Computed values

r2SCAN run on Co₂GeB (P6̄m2) finished: ρ_calc = 8.05 g/cc, atomization energy per atom = 4.80 eV/atom, Fermi-level density of states = 0.352 per eV per atom
r2SCAN+rVV10 run on Ag₂CuSeO₄ (Fmmm) finished: ρ_calc = 6.56 g/cc, ΔE vs. competing phases = 292 meV atom⁻¹, atomization energy per atom = 3.42 eV/atom, Fermi-level density of states = 0.36 per eV per atom
r2SCAN run on yttrium copper sulfide YCuS₂ (Pnma) finished: ρ_calc = 4.34 g/cc, ΔE vs. competing phases = -8 meV atom⁻¹, atomization energy per atom = 5.08 eV/atom
r2SCAN run on CaPtOF₂ (Pmm2) finished: ρ_calc = 7.19 g/cc, ΔE vs. competing phases = 90 meV atom⁻¹, atomization energy per atom = 5.13 eV/atom, Fermi-level density of states = 0.09 per eV per atom